Computed values

Crystal, Case, Theory, Remark, "Infrared intensity (per cell, field normal to the surface) [km/mol]"
(101)-oriented alpha-cristobalite SiO2 with 4.9 Q3 Si-OH surface sites per nm², "band of the rock of CH3 bonded to N (the 2nd highest in wavenumber of 3 such; 3 modes per cell) at the reacting site after the step B-O-H* + Hf(NMe2)4 → B-O-Hf(NMe2)3* + HNMe2 (earlier: BCl3 binds at O-H and loses Cl as HCl, then H2O replaces the grafted group's Cl with OH, releasing HCl (twice)), cell area 1.6 nm²", r2SCAN+rVV10, not checked against measurements; the product may have lower forms, 1.9